Simulation summary

Compound & Symmetry & Method & Median photon energy of the optical transitions [eV] \\
\hline
TiTeSe4O12 & P-1 & r²SCAN & 6.375 \\